DFT results

DFT-HSE06 predicts that Si in place of Al, Ga or In at the interface of In0.5Al0.5P on In0.5Ga0.5P(001) (1.55×10¹⁴ per cm²) has an E_seg (relative to bulk In0.5Ga0.5P) of 0.01 eV, an E_seg (relative to bulk In0.5Al0.5P) of -0.15 eV and a dopant energy in bulk In0.5Al0.5P relative to bulk In0.5Ga0.5P of 0.16 eV.

r2SCAN+rVV10 with HSE06 band edges gives the TlBiS2(0001)/Rb2PtCl6(111) heterojunction a valence band offset of TlBiS2 with respect to Rb2PtCl6 of 2.64 eV.

r2SCAN+rVV10 gives Bi2In4S9(101)/Ta3N5(001) a work of separation W_sep of 1.04 J/m2, a shortest nearest-neighbor distance across the interface of 2.53 angstrom and an interface dipole of -0.20 eV.

r2SCAN+rVV10 predicts that MgO(100)/GeSb2Te4(0001) has a work of separation W_sep of 0.32 J/m2, a shortest nearest-neighbor distance across the interface of 3.38 angstrom and an interface dipole of -0.08 eV.

r2SCAN+rVV10 with HSE06 band edges predicts that P-6m2 MoP(10-11) on R-3m B(10-11) (remark: this method failed a lab check: a barrier's change between two metals on one substrate) has a Schottky barrier height for electrons of 1.34 eV and a Schottky barrier height for holes of 0.71 eV.

r2SCAN+rVV10 predicts that TiTe2(0001)/Sc3InN(100) has a work of separation W_sep of 1.45 J/m2, a shortest nearest-neighbor distance across the interface of 2.85 angstrom and a contact potential difference Φ(TiTe2) − Φ(Sc3InN) of 1.56 eV.

r2SCAN+rVV10 predicts that Y2SiO5(11-1)/Mo(110) (remark: an idealized interface; this method failed its lab check) has a relaxed-ion interfacial 1/C of -0.5 m²/F and a relaxed-ion EOT penalty of -0.2 angstrom.

HSE06 + spin-orbit coupling gives the GaSb/In0.875Ga0.125As interface (substrate: GaSb(001)) a conduction band offset of In0.875Ga0.125As with respect to GaSb of -0.881 eV, a valence band offset of GaSb with respect to In0.875Ga0.125As of 0.510 eV, a theoretical Eg(GaSb) of 0.589 eV and a theoretical Eg(In0.875Ga0.125As) of 0.218 eV.

dielectric-dependent PBE0 gives Mg0.8Sn0.2O1.2 on GaN (remark: a learned potential made the glass) a theoretical electronic band gap of the insulating layer of 4.818 eV.

r2SCAN with HSE06 band edges gives the ZrAg/GaN(000-1) contact (remark: this method failed its lab check) a Schottky barrier height for electrons of 0.80 eV and a Schottky barrier height for holes of 2.35 eV.

r2SCAN+rVV10 predicts that Co2Si(001)/Bi12SiO20(110) (remark: this method failed a lab check: work of separation) has a work of separation W_sep of 1.75 J/m2.

r2SCAN+rVV10 gives a Cu(111) coating on MoB2(10−14) (rhombohedral MoB2 structure) a work of separation W_sep of 3.09 J/m2, a work of adhesion Wad (at most 2γ_metal) of 3.09 J/m2, a Young's contact angle of 48 deg and an equilibrium interface separation deq of 1.78 angstrom.

r2SCAN+rVV10 with HSE06 band edges gives HfNBr on GaGeTe a conduction band offset of HfNBr with respect to GaGeTe of -0.355 eV.

DFT-r2SCAN gives PdSi on Si(110), with segregated As an interface energy E_int of 0.83 J/m2.

r2SCAN+rVV10 gives an Al(001) coating on YF3(111) (β-YF3 structure) (remark: this method failed a lab check: a work of adhesion's change between two substrates) a work of separation W_sep of 0.44 J/m2, a work of adhesion Wad (at most 2γ_metal) of 0.44 J/m2 and a Young's contact angle of 130 deg.

r2SCAN with HSE06 band edges predicts that RuGa on AlN(000-1) (remark: this method failed its lab check) has a Schottky barrier height for electrons of 3.09 eV and a Schottky barrier height for holes of 2.51 eV.

r2SCAN+rVV10 gives Ti(0001)/Cu2HgSiTe4(001) (remark: this method failed a lab check: work of separation) a work of separation W_sep of 2.70 J/m2.

r2SCAN+rVV10 predicts that a Cu(111) coating on BN(110) (zinc blende structure) has an equilibrium interface separation deq of 1.93 angstrom.

r2SCAN+rVV10 gives TiB(001)/PbZrO3(001) (remark: this method failed a lab check: work of separation) a work of separation W_sep of 3.38 J/m2.

HSE06 + spin-orbit coupling gives the In0.6875Ga0.3125As0.125P0.875/GaAs interface (substrate: GaAs(001)) a conduction band offset of GaAs with respect to In0.6875Ga0.3125As0.125P0.875 of 0.072 eV, a valence band offset of In0.6875Ga0.3125As0.125P0.875 with respect to GaAs of -0.274 eV, a theoretical Eg(In0.6875Ga0.3125As0.125P0.875) of 1.506 eV and a theoretical Eg(GaAs) of 1.304 eV.

r2SCAN+rVV10 with HSE06 band edges gives F-43m GaP(110) on Pbam Pb3O4(100) a valence band offset of GaP with respect to Pb3O4 of 0.48 eV and a conduction band offset of GaP with respect to Pb3O4 of 0.95 eV.

DFT-r2SCAN predicts that the Na/c-BN(001) contact has an interface energy E_int of 4.12 J/m2.

r2SCAN+rVV10 with HSE06 band edges predicts that the CaGeN2(101)/BeO(10-10) heterojunction has a valence band offset of CaGeN2 with respect to BeO of 3.21 eV and a conduction band offset of CaGeN2 with respect to BeO of -2.38 eV.

DFT-r2SCAN predicts that Si0.7Ti0.3O2 on SiGe3 (remark: a learned potential made the glass; this method failed its lab check) has a ρ (insulator) of 2.359 g/cc and a high-frequency dielectric constant of the insulator of 2.533.

r2SCAN+rVV10 with HSE06 band edges gives I-42m Cu2ZnSiTe4(001) on Fm-3m CaTe(100) a valence band offset of Cu2ZnSiTe4 with respect to CaTe of 0.74 eV and a conduction band offset of Cu2ZnSiTe4 with respect to CaTe of -0.40 eV.

DFT-r2SCAN gives NiSi2 on Si(001), with segregated As an interface energy E_int of 0.59 J/m2.

r2SCAN+rVV10 predicts that KErTe2(0001)/InSe(0001) [P-6m2] has a work of separation W_sep of 0.20 J/m2, a shortest nearest-neighbor distance across the interface of 3.19 angstrom and an interface dipole of -1.88 eV.

r2SCAN with HSE06's opening predicts that a-SiO2/largely crystalline HfO2 with a layer of (La,Ac)Ox, La:Ac = 75:25 (remark: a learned potential made the glass) has a theoretical electronic band gap of the slab model of 4.900 eV.

r2SCAN+rVV10 with HSE06 band edges predicts that a film of Ti3AlC(111) on Cr2O3(0001) (remark: this method failed a lab check: a barrier's change between two metals on one substrate) has a Schottky barrier height for electrons of 1.28 eV and a Schottky barrier height for holes of 3.26 eV.

r2SCAN+rVV10 gives a Ni(001) coating on V2O5(001) (shcherbinaite structure) (remark: this method failed a lab check: a work of adhesion's change between two substrates) a work of separation W_sep of 1.42 J/m2, a work of adhesion Wad (at most 2γ_metal) of 1.42 J/m2 and a Young's contact angle of 121 deg.

DFT-r2SCAN predicts that Bi_Si at the NiSi(212)/Si(001) interface (0.56×10¹⁴ per cm²) (remark: an idealized interface; this method failed its lab check) has a change in electron barrier height upon doping of -0.06 eV.

r2SCAN+rVV10 predicts that Fd-3m Ti2C(100) on P4/nmm CaHCl(001) (remark: this method failed a lab check: work of separation) has a work of separation W_sep of 0.36 J/m2.